According to PBEsol, Ba2PrRuO6 [P4/mmm] has a calculated Eg of 0.00 eV.